monoclinic HfO2 (P21/c), Os on Hf's site, charge 0, spin 1, about C1 symmetry, nucleus: O with 1 Os at 1.98 Å and 2 Hf at 2.07 to 2.09 Å, 1.98 Å from the atom with the most spin / r2SCAN on HSE06 geometries / CQ(¹⁷O): -4.10 MHz / net unpaired spin inside the atomic Voronoi polyhedron: 0.048 electrons
hexagonal lanthanum oxide, La-site Sc, charge -1, spin 1/2, about Cs symmetry, nucleus: O with 4 La at 2.32 to 2.43 Å, 2.34 Å from the atom with the most spin, mean of 2 alike / r2SCAN on HSE06 geometries (remark: the cell is far too small for this state) / CQ(¹⁷O): 0.87 MHz / net unpaired spin inside the atomic Voronoi polyhedron: 0.066 electrons
alpha-Al2O3 (R-3c), N on O's site next to Zr on Al's site, charge +1, spin 1/2, about C1 symmetry, nucleus: O with 4 Al at 1.85 to 2.02 Å, 2.62 Å from the atom with the most spin / r2SCAN on HSE06 geometries / CQ(¹⁷O): 2.19 MHz / net unpaired spin inside the atomic Voronoi polyhedron: 0.048 electrons
zircon-type hafnium silicate, complex formed by the O vacancy and Hf-site Ti, charge +1, spin 1/2, about Cs symmetry, nucleus: O with 1 Si at 1.62 Å, 1 Ti at 2.02 Å and 1 Hf at 2.20 Å, 2.02 Å from the atom with the most spin / r2SCAN on HSE06 geometries (remark: the sign means little, as η is near 1) / CQ(¹⁷O): -2.46 MHz
ordered Hf0.5Zr0.5O2 (Pc), complex formed by the O vacancy and Hf-site Sc, polar orthorhombic phase, Hf and Zr in alternate (001) planes, charge 0, spin 1/2, on the O site with 2 Hf and 1 Zr at a mean 2.11 Å, about C1 symmetry, nucleus: O with 2 Hf at 2.09 to 2.34 Å and 2 Zr at 2.18 to 2.22 Å, 2.22 Å from the atom with the most spin / HSE06 hybrid DFT (remark: the sign means little, as η is near 1) / CQ(¹⁷O): -0.97 MHz / quadrupole asymmetry parameter: 0.95
tetragonal rutile tin dioxide, complex formed by Sn-site Zn and O-site N, charge -2, spin 1/2, about C2v symmetry, nucleus: O with 3 Sn at 2.02 to 2.10 Å, 2.7 Å from the atom with the most spin / r2SCAN on HSE06 geometries / CQ(¹⁷O): 5.79 MHz / net unpaired spin inside the atomic Voronoi polyhedron: 0.000 electrons
low quartz (silica), Si-site Cd, charge +1, spin 3/2, about C1 symmetry, nucleus: O with 1 Si at 1.67 Å and 1 Cd at 2.36 Å, 2.78 Å from the atom with the most spin, mean of 2 alike / r2SCAN on HSE06 geometries (remark: a lower, rearranged state exists) / CQ(¹⁷O): -13.2 MHz / net unpaired spin inside the atomic Voronoi polyhedron: 0.812 electrons
monoclinic ZrO2 (P21/c), Cl on O's site next to Ta on Zr's site, charge 0, spin 1, on the O site with 3 Zr at a mean 2.09 Å, about C1 symmetry, nucleus: O with 3 Zr at 2.14 to 2.29 Å and 1 Ta at 2.22 Å, 2.22 Å from the atom with the most spin / r2SCAN on HSE06 geometries / CQ(¹⁷O): -1.70 MHz / net unpaired spin inside the atomic Voronoi polyhedron: 0.063 electrons
periclase (magnesium oxide), Mg-site Na, charge 0, spin 1/2, about Cs symmetry, nucleus: O with 5 Mg at 2.02 to 2.12 Å and 1 Na at 2.21 Å, 3.09 Å from the atom with the most spin / PBEsol on HSE06 geometries (remark: HSE06, which gave the structure, may spread the hole too far; its structure isn't quite that of the measured centre; the sign means little, as η is near 1) / CQ(¹⁷O): -1.33 MHz
zirconium silicate (I4_1/amd), complex formed by O-site N and Zr-site La, charge +1, spin 1/2, about C1 symmetry, nucleus: O with 1 N at 1.37 Å, 1 Si at 1.75 Å and 1 Zr at 2.28 Å, 1.37 Å from the atom with the most spin / r2SCAN on HSE06 geometries (remark: a lower, rearranged state exists) / CQ(¹⁷O): -12.1 MHz / net unpaired spin inside the atomic Voronoi polyhedron: 0.144 electrons
rutile titanium dioxide, complex formed by O-site F and Ti-site Al, charge +1, spin 1/2, about C1 symmetry, nucleus: O with 2 Ti at 1.90 to 1.99 Å and 1 Al at 1.92 Å, 2.67 Å from the atom with the most spin / DD-PBE0 on HSE06 geometries (remark: the sign means little, as η is near 1) / CQ(¹⁷O): 1.71 MHz
monoclinic gallium oxide, complex formed by the H interstitial and Ga-site Fe, charge 0, spin 2, on the Ga site with 6 O at a mean 2.00 Å, about C1 symmetry, nucleus: O with 3 Ga at 1.85 to 2.08 Å and 1 Fe at 2.07 Å, 2.07 Å from the atom with the most spin / r2SCAN on HSE06 geometries / CQ(¹⁷O): -3.03 MHz / net unpaired spin inside the atomic Voronoi polyhedron: 0.061 electrons